DFT results

crystal & space group & system & functional & calculated energy band gap [eV] & measured \\
\hline
AlMo$_{2}$VC$_{2}$ & P6$_{3}$/mmc & lattice parameters set to TiMo$_{2}$AlC$_{2}$ values & PBEsol & 0.0 & - \\
ordered Sc$_{0.5}$In$_{0.5}$N & P4/nmm & - & HSE06 & 1.5 & - \\
Cu$_{3}$Y$_{2}$LaO$_{6}$ & C2/m & - & M06-SX & 4.2 & - \\
GaNiCu$_{3}$Zr & R3m & - & HSE06 & 0.0 & - \\
TiCs$_{2}$Br$_{4}$Cl$_{2}$ & I4/mmm & - & r²SCAN+rVV10 & 1.7 & - \\
Cu$_{4}$AuZr & F-43m & +1.6% (111) biaxial strain & r²SCAN & 0.0 & - \\
ZnPbTe$_{2}$ & Cm & - & HISS & 0.9 & - \\
orthorhombic KAu2PSe4 & I222 & - & HSE06 & 2.1 & - \\
BiSc$_{2}$KO$_{6}$ & R3 & at p = 8 GPa & LDA & 1.5 & - \\
GaZn$_{2}$Ag & R3m & [1-100]–[11-20] shear strain: +1.12% & HISS & 0.0 & - \\
ordered InAs$_{0.75}$Sb$_{0.25}$ & R3m & - & WC & 0.0 & - \\
rock-salt rubidium chloride & - & - & TASK & 8.5 & band gap 8.2 eV (NaCl type) \\